DFT results

With HSE06 (partly with r2SCAN force constants) + T-matrix and Boltzmann transport, we obtain for interstitial Pt in zinc-blende InP (F-43m) (neutral, 1e20 defects/cm³) (remark: the same calculation in r2SCAN missed its lab check; from a small supercell, whose images affect the defect strongly; rough, as an atom is too loosely held to be harmonic) a reduction in lattice thermal conductivity at 300 K of 82 % and an increase in thermal resistivity at 300 K of 62 m K/kW.
Calculations on a vanadium substitutional on In in ZnInGaO4 (R3m) (ordered supercell, q = +1, 1 unpaired e⁻, free carriers excluded as phonon scatterers, 1×10²⁰ defects/cm³, averaged over all directions) with PBEsol (partly with r2SCAN force constants) + T-matrix and Boltzmann transport (remark: the same calculation in r2SCAN missed its lab check on dopants that give free carriers; the defect's scattering is probably a little low; leaves out scattering by the defect's spin or reorientation; the change in the bonds probably reaches beyond the atoms calculated; the real, disordered material conducts heat much less well; probably a little high, from the phonon mesh; sensitive to a small gap between the defect's levels) yield a reduction in lattice thermal conductivity at 300 K of 17 % and an increase in thermal resistivity at 300 K of 8.9 m K/kW.
Calculations on Pt_i in zinc-blende GeSi (ordered structure, neutral charge state, defect concentration 1×10²⁰ cm⁻³) with PBEsol (partly with r2SCAN force constants) + T-matrix and Boltzmann transport (remark: the same calculation in r2SCAN missed its lab check; may not be converged in the phonon mesh; from a small supercell, whose images affect the defect strongly; the real, disordered material conducts heat much less well; rough, as an atom is too loosely held to be harmonic) yield a reduction in lattice thermal conductivity at 300 K of 76 % and an increase in thermal resistivity at 300 K of 29 m K/kW.
With HSE06 (partly with r2SCAN force constants) + T-matrix and Boltzmann transport, we obtain for Cr on Al's site in wurtzite AlN (P63mc) (charge -1, 4 unpaired electrons, no free-carrier scattering, 1e20 defects/cm³, averaged over directions) (remark: the same calculation in r2SCAN missed its lab check on dopants that give free carriers; the defect's scattering is probably a little low; leaves out scattering by the defect's spin or reorientation) a reduction in lattice thermal conductivity at 300 K of 59 % and an increase in thermal resistivity at 300 K of 4.2 m K/kW.
Calculations on B_O in B1 MgO (1×10^20 uncharged defects per cm³, each with 3 unpaired electrons) with PBEsol (partly with r2SCAN force constants) + T-matrix and Boltzmann transport (remark: the same calculation in r2SCAN missed its lab check; leaves out scattering by the defect's spin or reorientation) yield a reduction in lattice thermal conductivity at 300 K of 15 % and an increase in thermal resistivity at 300 K of 3.4 m K/kW.
Calculations on P_i in β-SiC (defects of charge +1 at 1 × 10²⁰ cm⁻³, no scattering by free electrons or holes) with PBEsol (partly with r2SCAN force constants) + T-matrix and Boltzmann transport (remark: the same calculation in r2SCAN missed its lab check on dopants that give free carriers; the defect's scattering is probably a little low; may not be converged in the phonon mesh; from a small supercell, whose images affect the defect strongly) yield a reduction in lattice thermal conductivity at 300 K of 64 % and an increase in thermal resistivity at 300 K of 3.7 m K/kW.
Calculations on W_Ga in beta-Ga2O3 (C2/m) (octahedrally coordinated Ga site, +2 charge state, 1 unpaired electron, free-carrier scattering excluded, defect density 1×10²⁰ /cm³, average over crystal directions) with PBEsol (partly with r2SCAN force constants) + T-matrix and Boltzmann transport (remark: the same calculation in r2SCAN missed its lab check on dopants that give free carriers; the defect's scattering is probably a little low; leaves out scattering by the defect's spin or reorientation; probably a little high, from the phonon mesh) yield a reduction in lattice thermal conductivity at 300 K of 22 % and an increase in thermal resistivity at 300 K of 17 m K/kW.
Calculations on F_i in zinc-blende AlAs (defects of charge -1 at 1 × 10²⁰ cm⁻³, no scattering by free electrons or holes) with PBEsol (partly with r2SCAN force constants) + T-matrix and Boltzmann transport (remark: the same calculation in r2SCAN missed its lab check on dopants that give free carriers; the defect's scattering is probably a little low) yield a reduction in lattice thermal conductivity at 300 K of 51 % and an increase in thermal resistivity at 300 K of 15 m K/kW.
With r2SCAN + T-matrix and Boltzmann transport, we obtain for Zn_i in zinc-blende GaAs (F-43m) (q = +1, S = 1/2, n_def = 1 × 10²⁰ cm⁻³, no scattering by free electrons or holes) (remark: this method missed its lab check on dopants that give free carriers; the defect's scattering is probably a little low; leaves out scattering by the defect's spin or reorientation) a reduction in lattice thermal conductivity at 300 K of 41 % and an increase in thermal resistivity at 300 K of 16 m K/kW.
With PBEsol (partly with r2SCAN force constants) + T-matrix and Boltzmann transport, we obtain for Na_i in bixbyite In2O3 (Ia-3) (defects of charge +1 at 1 × 10²⁰ cm⁻³, no scattering by free electrons or holes) (remark: the same calculation in r2SCAN missed its lab check on dopants that give free carriers; the defect's scattering is probably a little low) a reduction in lattice thermal conductivity at 300 K of 8.9 % and an increase in thermal resistivity at 300 K of 7.6 m K/kW.
Calculations on F_i in monoclinic HfO2 (P21/c) (direction-averaged, q = -1, n_def = 1e20 cm⁻³, carrier-phonon scattering not included) with HSE06 (partly with r2SCAN force constants) + T-matrix and Boltzmann transport (remark: the same calculation in r2SCAN missed its lab check on dopants that give free carriers; the defect's scattering is probably a little low; the host's anharmonic force constants fit less well than usual) yield a reduction in lattice thermal conductivity at 300 K of 19 % and an increase in thermal resistivity at 300 K of 18 m K/kW.
Calculations on Cr_Ga in cubic GaP (charge state -1, 4 unpaired electrons, free-carrier scattering neglected, defect concentration 1 × 10²⁰ cm⁻³) with HSE06 (partly with r2SCAN force constants) + T-matrix and Boltzmann transport (remark: the same calculation in r2SCAN missed its lab check on dopants that give free carriers; the defect's scattering is probably a little low; leaves out scattering by the defect's spin or reorientation; rough, as its electronic state depends on the k-points) yield a reduction in lattice thermal conductivity at 300 K of 74 % and an increase in thermal resistivity at 300 K of 25 m K/kW.
Calculations on Na on Al's site in AlSb (F-43m) (charge -2, no free-carrier scattering, 1e20 defects/cm³) with PBEsol (partly with r2SCAN force constants) + T-matrix and Boltzmann transport (remark: the same calculation in r2SCAN missed its lab check on dopants that give free carriers; the defect's scattering is probably a little low; rough, as an atom is too loosely held to be harmonic) yield a reduction in lattice thermal conductivity at 300 K of 70 % and an increase in thermal resistivity at 300 K of 57 m K/kW.
With r2SCAN + T-matrix and Boltzmann transport, we obtain for C on Zn's site in ZnTe (F-43m) (neutral, 1e20 defects/cm³) (remark: this method missed its lab check) a reduction in lattice thermal conductivity at 300 K of 43 % and an increase in thermal resistivity at 300 K of 42 m K/kW.
Calculations on C_i in zincite (ZnO) (charge state +1, 1 unpaired electron, free-carrier scattering neglected, defect concentration 1×10²⁰ cm⁻³, directionally averaged) with PBEsol (partly with r2SCAN force constants) + T-matrix and Boltzmann transport (remark: the same calculation in r2SCAN missed its lab check on dopants that give free carriers; the defect's scattering is probably a little low; leaves out scattering by the defect's spin or reorientation; from a small supercell, whose images affect the defect strongly; rough, as an atom is too loosely held to be harmonic) yield a reduction in lattice thermal conductivity at 300 K of 36 % and an increase in thermal resistivity at 300 K of 12 m K/kW.
Calculations on Ta_i in c-Si (charge state +2, 3 unpaired electrons, free-carrier scattering neglected, defect concentration 1 × 10²⁰ cm⁻³) with PBEsol (partly with r2SCAN force constants) + T-matrix and Boltzmann transport (remark: the same calculation in r2SCAN missed its lab check on dopants that give free carriers; leaves out scattering by the defect's spin or reorientation) yield a reduction in lattice thermal conductivity at 300 K of 69 % and an increase in thermal resistivity at 300 K of 17 m K/kW.
With r2SCAN + T-matrix and Boltzmann transport, we obtain for Ga_Sn in rutile SnO2 (direction-averaged, q = +1, n_def = 1e20 cm⁻³, carrier-phonon scattering not included) (remark: this method missed its lab check on dopants that give free carriers; the defect's scattering is probably a little low) a reduction in lattice thermal conductivity at 300 K of 33 % and an increase in thermal resistivity at 300 K of 11 m K/kW.